yttrium- and vanadium-doped TiO<sub>2</sub> anatase (1 Y and 1 V in place of titanium in 16 formula units), energetically preferred among sampled configurations, mechanically free, P1 structure, axes a ≤ b of the anatase parent cell / PBEsol on r2SCAN+rVV10 geometries (remark: this method missed its lab check) / optical dielectric constant along the a axis 6.42 / ε^∞_bb 6.56 / high-frequency relative permittivity parallel to the c axis 6.06
clean m-ZrO<sub>2</sub>(001), etch step CHF3(g) → CF2 (near the surface, with no covalent bond to it) + F (on 2 Zr) + H (on 1 O) (CHF3 breaking its C-F bond), 1.07 nm² supercell / r2SCAN+rVV10 (remark: other bonds change too; the surface is metastable, as it has a lower form) / QTAIM charge of the reacting Zr atom in the transition state 2.67 e / QTAIM charge of the reacting O atom in the transition state -1.27 e / QTAIM charge of the reacting C atom in the transition state 1.48 e / QTAIM charge of the reacting F atom in the transition state -0.71 e
an O vacancy with added 2 H near the interface of amorphous HfO2 on amorphous SiO2 (model 2), 1.0 Å into the amorphous HfO2 from interface 1 / hybrid DFT (HSE06) (remark: one site in one model; the passivant doesn't stay bonded at the defect; a nearby site is lower; a lower state of another sort isn't counted; this method missed its lab check) / trap energy E<sub>T</sub> − E<sub>V</sub> for the +4/+2 transition, with respect to the a-HfO<sub>2</sub> valence band 2.79 eV
orthorhombic PtSi (platinum monosilicide) in Pnma, free-standing (001) slab, 1.79 nm thick,, 24 atomic layers, Si termination top and bottom, bulk-truncated d<sub>12</sub>(Si–Pt) = 0.66 Å / DFT (r2SCAN) (remark: not checked against measurements) / per-atom excess energy E<sub>exc</sub> vs. bulk (0 K) 0.167 eV/atom / surface excess energy based on nominal area at 0 K 1.58 J/m2
cubic AlOs in Pm-3m, Co diffusing by the vacancy mechanism, on the Al sublattice, in a pair with one Al vacancy / RPBE on r2SCAN geometries (remark: the same calculation in r2SCAN missed its lab check; an upper bound) / activation energy of diffusion at a fixed vacancy concentration 3.45 eV
hydroxylated α-Al2O3(0001), with 15.3 bridging OH per nm², reaction O-H* + O-SiH(NMe2)2* → (O)2SiH(NMe2)* + HNMe2 (later ligand exchange; following O-H* + SiH(NMe2)3 → O-SiH(NMe2)2* + HNMe2; the grafted Si is bonded to one O of the surface), 1.37 nm² cell / r2SCAN+rVV10 (remark: not checked against measurements; other bonds change too) / reaction energy ΔE<sub>r</sub> to the isolated products 0.65 eV
monolayer HfSe2 on a polar monolayer of α-In2Se3-type In2Te3, 2×2 on √3×√3 cells, rotated by 30°, the polar layer strained to fit, the polar layer's dipole towards HfSe2, which lies on its fourfold side / rev-vdW-DF2 with spin-orbit coupling (remark: not checked against measurements; rough, as the gap is nearly or fully closed) / valence band maximum relative to the vacuum above (at 0.13 of the way from Γ to K in the supercell's folded zone) -5.148 eV / fraction of the VBM state localized on layer 1 from the bottom 1 % / fraction of the VBM state localized on layer 2 from the bottom 99 % / CBM at Γ of the folded supercell Brillouin zone, referenced to the top vacuum level -5.188 eV / layer-projected weight of the conduction band minimum (CBM) on layer 1 from the bottom 0.00 % / layer-projected weight of the conduction band minimum (CBM) on layer 2 from the bottom 100 %
Ge dangling bond (backed by three Si) with added OH near the interface of SiO2 on relaxed Si0.75Ge0.25(001), within Si<sub>0.75</sub>Ge<sub>0.25</sub>, 0.6 Å from interface no. 2 / hybrid DFT (HSE06) (remark: one site in one model; the passivant doesn't stay bonded at the defect; the defect moves or rebonds away from this site; its rebonding leaves an atom further out short of a bond; its depth differs with its charge) / net spin magnetic moment in charge state -2 0.00 μB
the reaction CH3C(CH2)N* → CH3CN* + CH2* on Si-terminated CoSi2(111) precovered with 5.4 N per nm², 1.12 nm² cell / rev-vdW-DF2 (remark: this method missed its lab check on clean surfaces' barriers; the surface itself rearranges; the layer has a lower arrangement that the search missed; the barrier may be too high, as the path starts above the reactants' lowest state; may include a further rebuilding of the surface; the layer is metastable) / transition-state energy relative to the adsorbed reactant 2.62 eV
bare monoclinic HfO2(-111), reaction TiCl4 → TiCl3* + Cl* (dissociative adsorption), 1.31 nm² cell / r2SCAN+rVV10 / change in the supercell dipole normal to the surface (positive outward), products adsorbed vs. before the step -0.41 e Å
Au at the Σ11 (113)[1-10] symmetric tilt grain boundary in fcc Cu, substituting on the most open Cu site, one solute atom per 0.85 nm² / DFT (r2SCAN) (remark: this method missed its lab check) / E<sub>seg</sub> vs. substitutional solute in bulk Cu (E<sub>seg</sub> < 0: segregation favored) -0.26 eV
an NbOI2-type monolayer of TaOCl2, relaxed from a polar start / DFT (r2SCAN) (remark: not checked against measurements; it has no polar well) / vacuum-aligned VBM (upper-side vacuum) -5.971 eV / CBM energy referenced to the top-surface vacuum level -4.780 eV
the aqueous cleavage of the Ge-H bond of Ge(GeH3)3-H (a cluster model of germanium) by water (helped by NH3), 3 further explicit waters, etchant at 1 mol/L, direct path with no adduct / LC-ωPBE-D3(BJ)/SMD//B3LYP-D4 (remark: this method missed its lab check; ωB97M-V's barriers for Ge and SiGe are far above those from measured etch rates) / Gibbs energy of activation at 25 °C taken as the largest increase from the reactants or any preceding minimum 146.9 kJ/mol / log10(k<sub>Eyring</sub>/s⁻¹) per bond at 25 °C with 1 mol/L etchant -13.0
N_O near the a-Al<sub>2</sub>O<sub>3</sub>/a-InGaZn<sub>4</sub>O<sub>7</sub> interface, distance to interface 1 = 0.8 Å, in a-Al<sub>2</sub>O<sub>3</sub>, nearest neighbors 2 × Al, 1 × Zn / hybrid DFT (HSE06) (remark: one site in one model; this method missed its lab check) / trap energy E<sub>T</sub> − E<sub>V</sub> for the 0/-1 transition, with respect to the a-InGaZn<sub>4</sub>O<sub>7</sub> valence band 2.23 eV / E<sub>C</sub> − E<sub>t</sub> (0/-1, a-InGaZn<sub>4</sub>O<sub>7</sub>) 0.25 eV / trap energy E<sub>T</sub> − E<sub>V</sub> for the 0/-1 transition, with respect to the a-Al<sub>2</sub>O<sub>3</sub> valence band 2.12 eV / E<sub>C</sub> − E<sub>t</sub> (0/-1, a-Al<sub>2</sub>O<sub>3</sub>) 3.31 eV
protolytic cleavage of a ligand from SnCl<sub>4</sub> by CH<sub>3</sub>CH(CH<sub>3</sub>)OH yielding Sn(CH<sub>3</sub>CH(CH<sub>3</sub>)O)Cl<sub>3</sub> and HCl in the gas phase / ωB97X-D3(BJ) / d(Sn–O) of the new bond in the first product 1.92 Å / MBO of the newly formed Sn–O bond in product 1 0.96 / Hirshfeld atomic charge of tin in product 1 0.61 e / H-Cl distance (new bond, second product) 1.28 Å / Mayer bond order between the newly bonded H and Cl atoms in the second product 0.99
Ruddlesden-Popper form of Ba<sub>4</sub>Zr<sub>3</sub>O<sub>10</sub>, (001) film strained biaxially by -2%, Cmce symmetry / DFT (LDA) (remark: not checked against measurements; the Ruddlesden-Popper cell can't hold tilts that may lower it) / calculated energy gap 3.54 eV
(100) germanium with a 2×1 dimer reconstruction and every dimer atom singly H-terminated, etch step (*Ge)2(*GeH)Ge• + CHF3(g) → (*Ge)2(*GeH)GeF + CHF2(g) (the dangling bond taking F from CHF3), cell area 1.28 nm² / transition-state theory on r2SCAN+rVV10 (remark: this method missed its lab check on barriers; semilocal DFT tends to lower or remove radicals' barriers) / log₁₀[r(1 Torr, 25 °C)/s⁻¹] for reaction from the gas phase (r per free site) -17.3 / log₁₀[r(1 Torr, 250 °C)/s⁻¹] for reaction from the gas phase (r per free site) -8.4 / log₁₀[r(1 Torr, 600 °C)/s⁻¹] for reaction from the gas phase (r per free site) -3.4 / log10 of the rate constant in s⁻¹ for reaction from the adsorbed state at 25 °C -10.1 / log10 of the rate constant in s⁻¹ for reaction from the adsorbed state at 250 °C -0.1
zinc-blende SiGe in F-43m, C on Si's site next to a vacancy of Ge, an ordered alloy, net spin 1 μB at charge -1 and 0 μB at charge -2 / DD-r2SCAN (remark: the same atoms are lower as another defect; such values missed their lab check) / full width at half maximum of the emission band at 0 K for hole capture at charge -2 0.15 eV
alpha-quartz silicon dioxide in P3<sub>2</sub>21, Zr-O pair (Zr<sub>Si</sub>–O<sub>i</sub>), lowest-energy structure taken separately for each charge / hybrid DFT (HSE06) (remark: the supercell may bias an open shell's anisotropy; depends on the cell's size; not checked against measurements) / thermodynamic transition level ε(-1/-2) relative to the valence band maximum at a hydrostatic volumetric strain of -1.5% 4.102 eV / thermodynamic transition level ε(-1/-2) relative to the valence band maximum at a hydrostatic volumetric strain of +1.5% 4.015 eV / thermodynamic transition level ε(-1/-2) relative to the valence band maximum under -2% biaxial strain in the (001) plane 4.150 eV / thermodynamic transition level (-1/-2) relative to the valence band maximum, uniaxial stress along [100] giving -1% strain, energetically preferred orientation 4.052 eV / thermodynamic transition level (-1/-2) relative to the valence band maximum, uniaxial stress along [100] giving +1% strain, energetically preferred orientation 3.999 eV
B on Si's site with added H near the interface of Si4O5N2 on Si(001), 7.7 Å into the Si from interface 1 / hybrid DFT (HSE06) (remark: one site in one model; the passivant doesn't stay bonded at the defect) / net spin magnetic moment in charge state -2 0.00 μB
Pb adatom on a free-standing 1T-SnS<sub>2</sub> monolayer with a nearest-neighbour S divacancy across the layer, one vacancy in the top and one in the bottom face / RPBE on r2SCAN+rVV10 geometries (remark: not checked against measurements; a trap on the path costs more to leave) / energy barrier for passing through the monolayer from the landing site 1.05 eV
uncovered GaSb (110) crystal face, etch step XeF2(g) → 2 F (each on 1 Ga) + Xe (near the surface, with no covalent bond to it) (XeF2 breaking its Xe-F bond), cell area 1.58 nm² / HSE06-D3(BJ)//r2SCAN+rVV10 (remark: its k-points omit Γ, so the gap may be too wide) / calculated E<sub>gap</sub> (thin slab, incl. surface states, before reaction) 1.67 eV / vacuum-aligned HOMO level of the starting slab -5.24 eV / E<sub>LUMO</sub> − E<sub>vac</sub> of the slab before reaction -3.57 eV / calculated bandgap of the thin slab with surface states in the adsorbed-product configuration 0.61 eV
hexagonal Ta<sub>5</sub>N<sub>6</sub> in P6<sub>3</sub>/mcm, Ca substituting for Ta, most stable of the symmetry-inequivalent sites / RPBE on r2SCAN geometries (remark: not checked against measurements) / Ca impurity formation energy, referenced to bulk Ca and bulk Ta -0.56 eV
amorphous oxide of Ga and Zn in the atomic ratio 2:1, O atom (neighbours Ga at 1.82 Å (which has 4 O), Zn at 1.88 Å (4 O), Zn at 1.97 Å (4 O)), quenched, defect-free, sample ID 1, 1 eV broadening applied, energy calibrant: measured ZnO peak / r2SCAN with half a core hole (remark: not checked against measurements; a learned potential made the glass) / O K-edge XANES peak height (absolute cross section, peak 1 of 3) 1.00 Mb / O K-edge XAS peak cross-section (peak 2 of 3) 0.87 Mb / peak absorption cross section σ<sub>peak</sub> at the oxygen K edge (3rd peak out of 3) 0.62 Mb
amorphous ZnSnO3, reaction Sn-O + NH3 → Sn-NH2 + H-O of one molecule with one Sn-O bond, at one 2.04 Å bond picked as typical, with the attacked Sn bonded to 6 O, and the leaving O to 2 Sn and 1 Zn at angles of 127° and 128° to the bond / r2SCAN+rVV10 (remark: barely checked against measurements; a learned potential made the glass; other bonds change too; probably about 0.2 eV too low, to judge by coupled cluster on molecules; the search is unsure in glasses with a metal; includes the molecule's move from another atom, where it may react more easily; a higher saddle may lie on the way) / activation barrier ΔE‡ referenced to the molecule's most stable precursor state at the bond 1.19 eV
adsorbed CuI splitting into Cu* and I* on the Al-terminated θ-CuAl<sub>2</sub> (001) facet precovered with 6.8 CH<sub>3</sub> per nm², supercell area of 1.46 nm² / optB88-vdW//rev-vdW-DF2 (remark: the same calculation in rev-vdW-DF2 missed its lab check on clean surfaces' barriers; the surface itself rearranges; the layer rearranges into a higher form than its reference, and a lower one may exist; no saddle, as the path falls straight to the products) / energy barrier of the proposed pathway from the adsorbed reactant 0.19 eV / energy of the highest point on the proposed path relative to the gas-phase reactant -2.67 eV
cubic Pd (palladium) in Fm-3m, Br interstitial migration, HBr/H<sub>2</sub> atmosphere at 1 bar per gas, treated as a dilute solid solution with no compound precipitation / r2SCAN + harmonic transition-state theory (remark: not checked against measurements; run without spin, though r2SCAN would give the crystal moments; the small cell strains the interstitial, raising its energy; the small cell strains the saddle, raising its energy; the barrier differs much at the rougher settings that chose the path) / log10 permeability in atoms/(m·s) at 100 °C -49.1 / log10 permeability in atoms/(m·s) at 400 °C -19.4 / log10 permeability in atoms/(m·s) at 800 °C -5.6
fluorinated wurtzite ZnO(10-10) at an F density of 11.9 per square nanometre, etch step HBr(g) → Br (on 2 Zn) + H (on 1 O), with the surface's O-Zn formed, and F-Zn and O-Zn parted (HBr splitting its H-Br bond, starting over Zn and O), cell area 1.34 nm² / r2SCAN+rVV10 (remark: the surface is metastable, as it has a lower form) / vacuum-aligned HOMO level of the starting slab -7.96 eV / E<sub>LUMO</sub> − E<sub>vac</sub> of the slab before reaction -6.21 eV / Δμ<sub>⊥</sub> per cell (initial surface → adsorbed products, outward positive) 0.13 e Å
monoclinic ordered Sc<sub>0.125</sub>Al<sub>0.875</sub>N in Cm, Ta interstitial, alloy with ordered site occupancies / r2SCAN with HSE06 band edges (remark: a lower state may be missing; spin-orbit coupling matters here, and is left out; less sure for a partly filled d or f shell; a charge may not be stable; the host's gap may be too narrow) / (-/2-) thermodynamic transition level above the valence band edge 5.21 eV / (-/2-) thermodynamic transition level below the conduction band edge 0.13 eV
(110) face of AlAs, otherwise bare, reaction Cl* + H* → HCl(g) (recombinative desorption) at two bonded surface atoms (Al-Cl and As-H), cell area 1.36 nm² / r2SCAN+rVV10 (remark: its k-points omit Γ, so the gap may be too wide) / E<sub>LUMO</sub> − E<sub>vac</sub> of the slab after reaction, with any gaseous byproduct removed -3.96 eV
polar orthorhombic (Pca21) Hf0.5Zr0.5O2 with Sr on 3.12% of the cation sites, compensating vacancies on 1.56% of the O sites and uncompensated vacancies on 1.56% of the O sites, stress-free, one quasi-random Zr16Hf15SrO62 cell, uniform polarization reversal with oxygen crossing the cation planes, through Pbcm / DFT-PBEsol (remark: the same calculation in r2SCAN+rVV10 missed its lab check; real films switch at far lower fields) / intrinsic coercive field from max. dE/dP along the path, forward switching 16.5 MV/cm / E<sub>c</sub>,int from the path's maximum slope, backward direction 16.9 MV/cm
reaction Rh(cod)(Cp)* → Rh(cyclo[CH2CH2CHCHCH2CHCHCH])(Cp)* + H* on Rh(111) precovered with 7.6 O per nm², 1.57 nm² cell, cod: 1,5-cyclooctadiene / harmonic transition-state theory on optB88-vdW//rev-vdW-DF2 (remark: the same calculation in rev-vdW-DF2 missed its lab check on clean surfaces' barriers; the layer rearranges into a higher form than its reference, and a lower one may exist; the layer has a lower arrangement that the search missed; the search may have missed a lower arrangement of the layer; may be too fast, as any rise to the separated fragments isn't counted) / log10(k<sub>1</sub>/s⁻¹), forward step, T = 200 °C 5.4 / log10(k<sub>1</sub>/s⁻¹), forward step, T = 300 °C 6.9 / log10(k<sub>1</sub>/s⁻¹), forward step, T = 400 °C 7.9